Computed values

With r2SCAN+D3(BJ), we obtain for α-stannous oxide a calculated density of 6.494 g/cc, an avg. NN distance rNN of 2.217 Å, an a-axis lattice constant of 3.795 Å, a cell length c of 4.783 Å and a minimum pair distance r_min around Sn sites of 2.217 Å. In experiments on it, the density is 6.45 g/cm³ (tP4) and a = 3.796 Å (litharge type (B10)). Calculations on Ta₂TiCN₂ (space group Pm, No. 6) with r²SCAN yield a calculated density of 11.01 g/cc, an avg. NN distance rNN of 2.086 Å, an a-axis lattice constant of 5.083 Å, a unit-cell parameter b of 2.904 Å, a cell length c of 5.250 Å and a conventional unit-cell parameter β of 118.9 degrees. With PBEsol, we obtain for SrTaP₂Cl (space group Ima2, No. 46) a calculated density of 5.342 g/cc, an avg. NN distance rNN of 2.500 Å, an a-axis lattice constant of 9.753 Å, a unit-cell parameter b of 6.939 Å, a cell length c of 6.724 Å and an average Sr-site bond length (3 nearest neighbors) of 3.025 Å. Calculations on copper antimony disulfide (space group Pmn2₁, No. 31) with PBE+D3(BJ) yield a calculated density of 5.123 g/cc, an avg. NN distance rNN of 2.404 Å, an a-axis lattice constant of 3.872 Å, a unit-cell parameter b of 10.77 Å, a cell length c of 3.879 Å and an average first-shell bond length around the S site of 2.573 Å. Experiment gives CuSbS2 (chalcostibite, Pnma) a density of 4.95 g/cm³.